Calculations on Ta$_{2}$GeB (space group P6$_{3}$/mmc) with PET-OMat-S (machine-learned potential) yield a G$_{H}$ of 105.6 GPa, a Young's modulus (Voigt–Reuss–Hill average) of 266.5 GPa, a c$_{11}$ of 270.1 GPa, a c$_{12}$ of 101.2 GPa, a c$_{13}$ of 157.5 GPa and a c$_{33}$ of 341.8 GPa. With rVV10, we obtain for Ca$_{2}$VI$_{6}$ (space group P$\bar{3}$1m) a G$_{H}$ of 8.42 GPa, a Young's modulus (Voigt–Reuss–Hill average) of 21.76 GPa, a c$_{11}$ of 37.70 GPa, a c$_{12}$ of 11.14 GPa, a c$_{13}$ of 9.58 GPa and a c$_{33}$ of 24.74 GPa. Calculations on Sc$_{2}$InSb (space group R$\bar{3}$m) with MACE-MPA-0 (machine-learned potential) yield a G$_{H}$ of 21.75 GPa, a Young's modulus (Voigt–Reuss–Hill average) of 56.87 GPa, a c$_{11}$ of 74.82 GPa, a c$_{12}$ of 29.27 GPa, a c$_{13}$ of 40.11 GPa and a c$_{33}$ of 76.03 GPa. Calculations on CaBO3 (space group P1) with DFT-PBEsol yield a G$_{H}$ of 34.72 GPa, a Young's modulus (Voigt–Reuss–Hill average) of 88.70 GPa, a Poisson's ratio ν$_{H}$ in the Hill approximation of 0.278, a longitudinal wave speed c$_{L}$ in a polycrystal of 6.359 km s⁻¹ and a transverse sound velocity v$_{t}$ of the polycrystalline aggregate of 3.529 km s⁻¹. With PET-MAD-S 1.6 (machine-learned potential), we obtain for Fr$_{2}$Ga$_{2}$Bi$_{2}$O (space group C2/m) a G$_{H}$ of 12.66 GPa, a Young's modulus (Voigt–Reuss–Hill average) of 31.36 GPa, a Poisson's ratio ν$_{H}$ in the Hill approximation of 0.238, a longitudinal wave speed c$_{L}$ in a polycrystal of 2.275 km s⁻¹, a transverse sound velocity v$_{t}$ of the polycrystalline aggregate of 1.333 km s⁻¹ and a Debye temperature from elastic constants of 135.9 K. With PET-OMat-S (machine-learned potential), we obtain for Be$_{2}$Ge$_{2}$P$_{3}$Bi (space group C2) a G$_{H}$ of 45.28 GPa, a Young's modulus (Voigt–Reuss–Hill average) of 111.0 GPa, a Poisson's ratio ν$_{H}$ in the Hill approximation of 0.226, a longitudinal wave speed c$_{L}$ in a polycrystal of 5.157 km s⁻¹, a transverse sound velocity v$_{t}$ of the polycrystalline aggregate of 3.068 km s⁻¹ and a Debye temperature from elastic constants of 372.1 K. Calculations on SrAuLiSi$_{2}$ (space group I$\bar{4}$m2) with PET-OMAD-S (machine-learned potential) yield a G$_{H}$ of 47.49 GPa, a Young's modulus (Voigt–Reuss–Hill average) of 115.8 GPa, a c$_{11}$ of 125.6 GPa, a c$_{12}$ of 24.63 GPa, a c$_{13}$ of 50.55 GPa and a c$_{33}$ of 117.9 GPa. With PET-OMAD-S (machine-learned potential), we obtain for Ti$_{2}$Si$_{3}$C$_{5}$ (space group R3m) a G$_{H}$ of 84.82 GPa, a Young's modulus (Voigt–Reuss–Hill average) of 220.9 GPa, a c$_{11}$ of 339.9 GPa, a c$_{12}$ of 101.2 GPa, a c$_{13}$ of 109.1 GPa and a c$_{33}$ of 358.1 GPa.